DFT results

PW91 predicts that trigonal ordered Ga₀.₅Al₀.₅N (space group P3m1, No. 156) (ε_biax = +1% in the (0001) plane, all other strains zero) (remark: doubtful: it includes the strain energy of another functional's geometry) has an E_strain of -8.993 meV/atom. DFT-PBE gives monoclinic ordered PdNiGe₀.₅Si₁.₅ (space group Pm, No. 6) ((010) biaxial strain, ε = -1.2%) (remark: doubtful) an E_strain of 1.039 meV/atom. DFT-PBEsol predicts that hexagonal NaBaBi (space group P6̄2m, No. 189) ((0001) biaxial strain, ε = +1.5%) has an E_strain of 2.084 meV/atom and an average of the two in-plane principal stresses (tension taken as positive) of 0.665 GPa. PET-MAD-S 1.6 (machine-learned potential) predicts that LuF3 (space group P-3m1) (+1.2% biaxial strain in the (0001) plane) has an E_strain of 2.576 meV/atom and an average of the two in-plane principal stresses (tension taken as positive) of 2.435 GPa. SevenNet-0 (machine-learned potential) gives Hf2ZrTi3H6 (space group Pm) (+2.4% uniaxial strain along [001]) an E_strain of 2.355 meV/atom and a σ (uniaxial, tension positive) of 2.730 GPa. MACE-MPA-0 (machine-learned potential) predicts that NiAs-type PtSn (+2% [11̄00] uniaxial strain, lateral dimensions fixed) has an E_strain of 3.969 meV/atom and a σ (uniaxial, tension positive) of 2.996 GPa. PET-OMat-S+D3(BJ) (machine-learned potential) gives delafossite CuInO₂ (space group R3̄m, No. 166) (-1% uniaxial strain parallel to [0001]) an E_strain of 1.020 meV/atom and a σ (uniaxial, tension positive) of -2.353 GPa. rVV10 predicts that orthorhombic ordered GeS₀.₅Se₀.₅ (space group Pmn2₁, No. 31) (strained +1.2% in shear between [100] and [001]) has an E_strain of 0.358 meV/atom and a shear component of the stress tensor of 0.408 GPa. DFT (r2SCAN) gives rhombohedral Cd₃BeS₃Se (space group R3m, No. 160) (strained +4.5% in shear between [11̄00] and [112̄0]) an E_strain of 3.802 meV/atom and a shear component of the stress tensor of 1.174 GPa. PBE+D3(BJ) predicts that rhombohedral ordered GaTe₀.₅Se₀.₅ (space group R3m, No. 160) (+1.5% uniaxial strain parallel to [11̄00]) has an E_strain of 1.322 meV/atom and a σ (uniaxial, tension positive) of 1.034 GPa. MACE-MPA-0 (machine-learned potential) predicts that marcasite-type FeSe2 (space group Pnnm) (+1.5% uniaxial strain along [001]) has an E_strain of 1.442 meV/atom and a σ (uniaxial, tension positive) of 1.944 GPa. PBE+D3 gives orthorhombic CaMgAsI (space group Pmm2, No. 25) ((001) biaxial strain, ε = +0.5%) an E_strain of 0.138 meV/atom and an average of the two in-plane principal stresses (tension taken as positive) of 0.135 GPa. DFT-PBE predicts that monoclinic Ga₃B₃N₅As (space group Cm, No. 8) (+1.6% uniaxial strain parallel to [100]) has an E_strain of 1.121 meV/atom and a σ (uniaxial, tension positive) of 1.921 GPa. MACE-MPA-0 (machine-learned potential) gives monoclinic SnGe₂Se₃ (space group C2/m, No. 12) ((010) biaxial strain, ε = +1.5%) an E_strain of 3.163 meV/atom and an average of the two in-plane principal stresses (tension taken as positive) of 1.353 GPa. PET-MAD-S 1.6 (machine-learned potential) gives PbTiO4 (space group Cmmm) (+2.4% biaxial strain in the (001) plane) an E_strain of 11.06 meV/atom and an average of the two in-plane principal stresses (tension taken as positive) of 5.816 GPa. r2SCAN+D3(BJ)-ATM predicts that monoclinic ordered Si₀.₅Ge₂.₅N₄ (space group Pm, No. 6) (-0.75% uniaxial strain parallel to [001]) has an E_strain of 0.501 meV/atom and a σ (uniaxial, tension positive) of -1.792 GPa. GFN1-xTB (tight binding) predicts that tetragonal ordered Sn₀.₁Si₀.₄Ge₀.₅ (space group I4̄m2, No. 119) (-1% uniaxial strain parallel to [001]) has an E_strain of 0.488 meV/atom and a σ (uniaxial, tension positive) of -0.649 GPa. MACE-MPA-0+D3(BJ) (machine-learned potential) predicts that trigonal ordered Hf₀.₂₅Zr₀.₇₅Se₂ (space group P3̄m1, No. 164) ((0001) biaxial strain, ε = +1%) has an E_strain of 1.848 meV/atom and an average of the two in-plane principal stresses (tension taken as positive) of 1.187 GPa. SevenNet-0 (machine-learned potential) gives monoclinic Sr₂RuNbO₆ (space group C2/m, No. 12) (-1% uniaxial strain parallel to [010]) an E_strain of 0.592 meV/atom and a σ (uniaxial, tension positive) of -1.472 GPa. DFT-PBEsol predicts that orthorhombic ordered Hf₀.₅Zr₀.₂₅Ti₀.₂₅O₂ (space group C222, No. 21) ((001) biaxial strain, ε = +1.5%) has an E_strain of 3.397 meV/atom and an average of the two in-plane principal stresses (tension taken as positive) of 2.731 GPa. PET-OMat-S (machine-learned potential) predicts that tetragonal ordered W₀.₅Mo₀.₅O₃ (space group P4/nmm, No. 129) ((001) biaxial strain, ε = -1.5%) has an E_strain of 8.227 meV/atom and an average of the two in-plane principal stresses (tension taken as positive) of -6.029 GPa. MACE-MPA-0+D3(BJ) (machine-learned potential) gives monoclinic MgI₂O₆ (space group P2₁, No. 4) (strained +2.25% in shear between [010] and [001]) an E_strain of 0.762 meV/atom and a shear component of the stress tensor of 0.747 GPa. PET-OMat-S (machine-learned potential) predicts that rhombohedral Y₂Ni₂BiSb (space group R3m, No. 160) ((0001) biaxial strain, ε = +3%) has an E_strain of 18.71 meV/atom and an average of the two in-plane principal stresses (tension taken as positive) of 4.338 GPa. PET-OMat-S (machine-learned potential) predicts that monoclinic TiWO₅ (space group Pm, No. 6) ((001) biaxial strain, ε = +1%) has an E_strain of 3.613 meV/atom and an average of the two in-plane principal stresses (tension taken as positive) of 4.604 GPa.